{"compound": "SnHg2STe2", "space_group": "C2/m", "method": "HSE", "DOS within ~0.4 eV of EF [states/eV per atom]": 0.229}
{"compound": "C2Cl4N3P", "space_group": "Cmcm", "method": "LC-ωPBE", "computed min. direct gap [eV]": 10.96}
{"compound": "BAl4As4Sb", "space_group": "I-4m2", "method": "GGA-PBEsol", "incompressibility [GPa]": 74}
{"compound": "TaTi2C", "space_group": "Cmmm", "method": "GGA-PBEsol", "V/N [Å³ per atom]": 14}